Simulation summary

Task: estimate the HSE06 on r²SCAN geometries result for a Zn atom (bonded to 4 O at 1.91 to 2.08 Å) in amorphous In-Zn oxide (In:Zn = 1:5) (defect-free, quenched sample 3) (remark: such values missed their lab check; a learned potential made the glass; the sign means little, as η is near 1).
Answer: zinc-67 quadrupolar coupling C_Q 15.0 MHz

Q: What does r²SCAN on HSE06 geometries give for germanium replacing aluminum adjacent to carbon replacing aluminum in alpha-aluminum oxide (charge +1, spin 1/2, about C3 symmetry, nucleus: Ge with 6 O at 1.85 to 1.93 Å, part of the defect, 3.6 Å from the atom with the most spin)?
A: The nuclear quadrupole coupling constant CQ of ⁷³Ge is -6.06 MHz and the ∫(ρ↑ − ρ↓) dV over the atom's Voronoi cell is 0.000 electrons.